Task: estimate the r²SCAN result for KSe (space group P63/mmc) (temperature: 600, doping: 21).
Answer: electron transport effective mass at 600 K and a carrier density of 10²¹ cm⁻³ 0.98 m_0, n-type Fermi surface complexity factor N_v*K* (10²¹ cm⁻³, 600 K) 1.0, doping-optimised n-type power factor along the most favourable axis at 600 K for a 10 fs scattering time 18.5 μW/(cm K²), hole conductivity effective mass at p = 10²¹ cm⁻³ and 600 K 2.49 m_0, Fermi surface complexity factor at a hole concentration of 10²¹ cm⁻³ and 600 K 0.7 and best-axis power factor S²σ at optimal hole doping at 600 K for a relaxation time of 10 fs 29.1 μW/(cm K²)

Task: estimate the r²SCAN result for BaPt2B2 (space group Cmcm, #63).
Answer: net magnetic moment μ 0.00 μB per atom